DFT results

At the r²SCAN+rVV10 level, the Cd4Te2SeS (102) surface [I-42m] (Cd4Te2SeS termination above Cd4Te2SeS) shows an isotropic surface stress f (tensile positive) of 0.3 N/m.
According to r²SCAN with HSE06 band edges, an O_i center in SrCa(CO3)2 [Pmc21] has a PL FWHM (300 K, electron capture, initial charge -1) of 0.85 eV.
At the r²SCAN with HSE06 band edges level, an O_N center in chalcopyrite BeGeN2 (Δμ from equilibrium with the host's decomposition products) shows an E_f(q = +1, EF = E_VBM) of -0.54 eV and an E_f(q = -1, EF = E_VBM) of 6.71 eV.
According to DFT-r2SCAN, the KBaAsO4 (100) surface [Pnma] (K termination above O, 2 O, As and BaO) has a surface relaxation Δz of the outer K atoms (relative to the slab center, outward positive) of 0.34 Å.
At the DFT-HSE06 level, TlMo2O2Cl7 [Pmmn] shows a computed Eg (1L) of 2.53 eV.
According to DFT-r2SCAN, a Va_Al× center in GaAlN2 [Pmc21] (at the Al-rich extreme) has a ΔEf of 9.5 eV.
According to DFT-r2SCAN, the (111) surface of CuMnCr4Se8 [F-43m] (ending in Cr over Cu and, on the other side, ending in Mn over 4 Se) has a mean E_surf of 0.69 J m-2 and a mean tensile surface stress τ (in-plane average) of 0.2 N/m.
According to DFT-r2SCAN, the (100) surface of ZrMn4Al [F-43m] (ending in half a plane of Mn over Zr) has a workfunction of 3.8 eV.
At the r²SCAN with HSE06 band edges level, Ti vacancy in half-Heusler TiPtGe [F-43m] shows a (2-/3-) triple acceptor level above the valence band of 0.73 eV, a (2-/3-) triple acceptor level below the conduction band of 0.90 eV, a (3-/4-) transition level above the valence band of 0.82 eV and a (3-/4-) transition level below the conduction band of 0.81 eV.
According to DFT-r2SCAN, the HfAu4Zn (100) surface [C2/m] (Au termination above Au and HfZn) has a surface relaxation Δz of the outer Au atoms (relative to the slab center, outward positive) of -0.05 Å.
At the r²SCAN+rVV10 with HSE06 band edges level, a Mg_Ga center in Ga2TeS2 [Cc] (crystallographic site 4a located at 0.15, 0.41, 0.48) (remark: further charges may be stable) shows a PL FWHM (300 K, electron capture, initial charge 0) of 0.33 eV.
According to r²SCAN+rVV10, a neutral Sr vacancy in Sr3Sn5S12 [Ia-3d] (Sr-rich) has a defect formation energy (no ionic relaxation) of 6.30 eV and a change in net magnetic moment of 0.0 Bohr magnetons.
At the DFT-HSE06 level, a Sn_Bi center in Bi2P4O13 [C2/c] (remark: further charges may be stable) shows a (+/-) transition level above the valence band of 2.72 eV and a (+/-) transition level below the conduction band of 3.61 eV.
At the DFT-r2SCAN level, the MoFe2 Laves phase (10-10) surface (Mo2Fe termination above 2 Fe) shows a workfunction of 4.3 eV.
According to DFT-r2SCAN, a dilute Ba dopant in TiNbN2 [P4/mmm] (remark: it replaces Ti; with a chemical potential of -2.86 eV for the replaced atom) has a solution energy relative to the elemental solute of 3.57 eV.
At the DFT-r2SCAN level, the lacunar spinel GeV4S8 (100) surface (2 S termination above 2 S and 2 V) shows an isotropic surface stress f (tensile positive) of 1.2 N/m.
At the DFT-r2SCAN level, the (21-34) surface of Y6MoO12 [R-3] (ending in Y6MoO12 over Y6MoO12, from the bulk band edges) shows a CBM depth below vacuum of 3.0 eV.
At the r²SCAN with HSE06 band edges level, a B_As center in cubic BAs (remark: further charges may be stable) shows a (0/-) acceptor level above the valence band of 0.28 eV, a (0/-) acceptor level below the conduction band of 1.55 eV, a (-/2-) double acceptor level above the valence band of 0.56 eV and a (-/2-) double acceptor level below the conduction band of 1.28 eV.
At the r²SCAN+rVV10 with HSE06 band edges level, a F_O center in C4H8Li2O8 [P-1] (crystallographic site 2i, (x, y, z) = (0.34, 0.23, 0.47)) shows an unpaired electron count at charge +1 of 0.00, an unpaired electron count at charge 0 of 1 and an unpaired electron count at charge -1 of 0.00.
According to r²SCAN+rVV10 with HSE06 band edges, In on Sc's site in ScInS3 [Cmc21] (in the growth that favours it most) has a formation energy with the Fermi level at midgap of -0.08 eV.
According to DFT-r2SCAN, a Va_S× center in NiNb3S6 [P6322] (at the S-rich extreme) has a ΔEf of 3.4 eV.
At the DFT-HSE06 level, Sb on Al's site in SrAl2Sb2O7 [R32] (remark: further charges may be stable) shows a (2+/+) double donor level above the valence band of 1.21 eV, a (2+/+) double donor level below the conduction band of 3.17 eV, a (+/0) donor level above the valence band of 1.52 eV and a (+/0) donor level below the conduction band of 2.85 eV.
At the DFT-r2SCAN level, the (Va_O–Ta_Hf) defect complex in HfZrO4 [Pc] (modeled as an ordered alloy) (remark: some electrons of Ta_Hf–v_O(-5) may be the host's own; Ta_Hf–v_O(-5) may not be converged) shows a (3-/5-) transition level above the valence band of 4.70 eV.
According to r²SCAN with HSE06 band edges, interstitial Ti in 4H-SiC [P63mc] has an unpaired electron count at charge +4 of 0.00, an unpaired electron count at charge +3 of 1, an unpaired electron count at charge +2 of 2, an unpaired electron count at charge +1 of 3 and an unpaired electron count at charge 0 of 2.
At the r²SCAN with HSE06 band edges level, a Va_Si center in δ-SrSiO3 (Wyckoff position 2i (0.38, 0.66, 0.71), at the chemical potential limit that most favours the defect) (remark: further charges may be stable) shows an E_f(q = -4, EF = E_VBM) of 18.48 eV.
According to DFT-r2SCAN, the NiAs-type NiBi (20-21) surface (a half layer of Ni termination above Bi) has a surface formation energy of 0.6 J m-2.
At the r²SCAN+rVV10 level, GeI2 [P63mc] shows a computed Eg (1L) of 2.42 eV, a computed lowest single-layer direct bandgap of 2.76 eV and a computed energy gap of an isolated layer including spin–orbit effects of 2.29 eV.
At the DFT-HSE06 level, the (100) surface of KAl2(PO4)2(OH)·4H2O [Pba2] (ending in H over O, from the bulk band edges) shows a CBM depth below vacuum of 0.7 eV.
According to DFT-r2SCAN, the CaCu2Al5 (103) surface [Immm] (Cu termination above 2 Al) has a workfunction of 4.1 eV.
At the DFT-r2SCAN level, the α-Ca3Al2N4 (010) surface (N termination above CaAl) shows a surface formation energy of 1.5 J m-2.
According to r²SCAN+rVV10 with HSE06 band edges, a Li_Mg center in AgMgGaSe3 [Cm] (in the growth regime where the defect forms most readily) (remark: further charges may be stable) has a formation energy with the Fermi level at midgap of -0.01 eV.
According to DFT-r2SCAN, the (0001) surface of ilmenite-type CuVO3 [R-3] (ending in Cu over 3 O) has a computed electronic band gap of the surface of 0.71 eV.